Calculated properties

r²SCAN+rVV10 predicts that tricarbonyl(cycloheptatriene)molybdenum adsorbed on a full inhibitor layer of trimethoxy(propyl)silane (bound by Si(nPr)(OMe)3 + H* → SiC5H13O2* + CH4O; 2.8 per nm²), less one molecule per cell, on amorphous SiO2 with 4.1 OH per nm² (1.45 nm² cell) (remark: one patch of a glass that a learned potential made; the slab has a lower form) has a shortest distance from the molecule's H to an inhibitor's H of 2.15 Å, a height of the precursor's Mo above the undisturbed layer's top heavy atom of 0.2 Å and a net Bader charge of the adsorbed molecule of -0.02 e.
r²SCAN+rVV10 gives bis(ethylcyclopentadienyl)ruthenium adsorbed on a full inhibitor layer of ethanethiol (bound by EtSH → C2H5S* + ½ H2; 6.1 per nm²), less one molecule per cell, on bare Cu(111) (1.48 nm² cell) a shortest distance from the molecule's H to an inhibitor's H of 2.22 Å, a height of the precursor's Ru above the undisturbed layer's top heavy atom of 2.0 Å and a net Bader charge of the adsorbed molecule of 0.00 e.
r²SCAN+rVV10 predicts that methoxo(methyl)bis(methylcyclopentadienyl)hafnium adsorbed on a full inhibitor layer of (dimethylamino)trimethylsilane (bound by SiMe3(NMe2) → SiC5H14N* + ½ H2; 1.9 per nm²) on bare Ru(0001) slab (1.57 nm² cell) has a shortest distance from the molecule's H to an inhibitor's H of 1.99 Å, a height of the precursor's Hf above the undisturbed layer's top heavy atom of 2.7 Å and a net Bader charge of the adsorbed molecule of -0.01 e.
r²SCAN+rVV10 predicts that (cyclopentadienyl)tris(dimethylamido)hafnium adsorbed on a full inhibitor layer of butylphosphonic acid (bound by BuPO3H2 → PC4H10O3* + ½ H2; 5.4 per nm²) on bare W(110) slab (1.48 nm² cell) has a shortest distance from the molecule's H to an inhibitor's H of 2.18 Å, a height of the precursor's Hf above the undisturbed layer's top heavy atom of 3.0 Å and a net Bader charge of the adsorbed molecule of 0.01 e.
r²SCAN+rVV10 gives tricarbonyl(2,3-dimethylbutadiene)ruthenium adsorbed on a full inhibitor layer of acetylacetone (enol) (bound by Hacac → C5H7O2* + ½ H2; 3.4 per nm²), less one molecule per cell, on bare TiN(100) (1.78 nm² cell) (remark: its electronic state is in doubt) a shortest distance from the molecule's H to an inhibitor's H of 2.26 Å, a height of the precursor's Ru above the undisturbed layer's top heavy atom of 3.7 Å and a net Bader charge of the adsorbed molecule of -0.01 e.
r²SCAN+rVV10 gives (cyclopentadienyl)tris(dimethylamido)hafnium adsorbed on a full inhibitor layer of (dimethylamino)trimethylsilane (bound by SiMe3(NMe2) + H* → SiC3H9* + C2H7N; 2.5 per nm²) on a-HfO₂ slab with 6.7 surface OH per nm² (1.19 nm² cell) (remark: one patch of a glass that a learned potential made) a shortest distance from the molecule's H to an inhibitor's H of 2.05 Å, a height of the precursor's Hf above the undisturbed layer's top heavy atom of 0.9 Å and a net Bader charge of the adsorbed molecule of 0.01 e.
r²SCAN+rVV10 predicts that tricarbonyl(trimethylenemethane)ruthenium adsorbed on a full inhibitor layer of 2,2,6,6-tetramethyl-3,5-heptanedione (enol) (bound by Hthd + NH2* → C11H19O2* + NH3; 1.7 per nm²), less one molecule per cell, on a-Si₃N₄ with an areal density of 4.3 per nm² for NH₂ and 4.3 per nm² for NH (1.16 nm² cell) (remark: one patch of a glass that a learned potential made; the reference layer relaxed to a lower form; the slab has a lower form) has a shortest distance from the molecule's H to an inhibitor's H of 2.13 Å, a height of the precursor's Ru above the undisturbed layer's top heavy atom of -1.0 Å and a net Bader charge of the adsorbed molecule of -0.03 e.
r²SCAN+rVV10 gives bis(tert-butylimido)bis(dimethylamido)molybdenum adsorbed on a full inhibitor layer of butanal (bound by butanal → C4H7O* + ½ H2; 5.9 per nm²), less one molecule per cell, on bare Mo(110) slab (1.54 nm² cell) a shortest distance from the molecule's H to an inhibitor's H of 2.19 Å, a height of the precursor's Mo above the undisturbed layer's top heavy atom of 3.1 Å and a net Bader charge of the adsorbed molecule of 0.01 e.